DFT results

According to DFT (r2SCAN), yttrium oxyorthogermanate (Y2GeO5) (#15) (temperature: 600 K) has a cubic forces at classical thermal displacements percent of harmonic of 21, a four phonon percent of heat carrying phonons scattering of 14 and a tunnelling percent of conductivity of 37.
According to DFT (r2SCAN), CoNi7Si8 (#2) (temperature: 300 K) has a cubic forces at classical thermal displacements percent of harmonic of 17 and a four phonon percent of heat carrying phonons scattering of 2.